Task: estimate the DFT-r2SCAN result for Ga2Se2Te (space group I41md) (+0.5% biaxial strain in the (100) plane) (remark: doubtful).
Answer: electron effective mass m* 0.41 mₑ

Task: estimate the DFT-r2SCAN result for orthorhombic Bi2 Ge1 O5 (space group Cmc2₁).
Answer: electron effective mass m* 0.50 mₑ